formula  symmetry  theory  result
TiCuGeSi  P4/nmm, #129  r²SCAN  optical dielectric constant (real part, 633 nm) 1.8; ε2 at 633 nm 23
K2BiAuCl6  P1, #1  r²SCAN shifted to the HSE06 gap+SOC  refractive index at 13° from [001] at a wavelength of 589 nm 1.89; real part of the refractive index at 589 nm with the electric field 58° off the a axis 1.94; refractive index at 589 nm in a direction 28° from the b axis 2.02
HfTiAs  Pnma, #62  r²SCAN  distance between the nearest titanium and arsenic atoms 2.58 Å; distance between the nearest hafnium and arsenic atoms 2.75 Å
HgMnIO6  C2, #5  r²SCAN  net magnetic moment μ 0.00 Bohr magnetons per atom